First-principles data

Within r2SCAN+rVV10, CsCeSnSe₃ [P2₁/m, no. 11] is found to have a net magnetic moment of 0.17 μB/atom. LiAcPuO6 [P312] was studied in r2SCAN shifted to the HSE06 gap, where its refractive index at 589 nm (across c) equals 2.39 and its refractive index at 589 nm (along c) equals 2.52. Na₄Mn₃CrSe₈ [R3̄m, no. 166] was studied in r2SCAN, where its calculated band gap equals 0.00 eV. CaCd₂Sb₂ [P3̄m1, no. 164] was studied in HSE06, where its calculated band gap equals 0.81 eV. Within r2SCAN+rVV10, La₃Si₃Cl₂ [C2/m, no. 12] is found to have a mean interband ε2 from 800 to 2500 nm of 11. CuAu₂Al₂ [Pmmn, no. 59] was studied in r2SCAN, where its resistivity times mean free path along worst axis equals 13.6 ×10⁻¹⁶ Ω m². Within r2SCAN, Ba₃RhC₄ [C2/m, no. 12] is found to have an absorption of a small sphere in water (400 to 700 nm) of 20 μm²/μm³ and an absorption of a small sphere in water (700 to 1350 nm) of 5.3 μm²/μm³. NaLi₂AcAs₂ [P3̄m1, no. 164] was studied in r2SCAN, where its r2SCAN gap without the coupling equals 1.13 eV.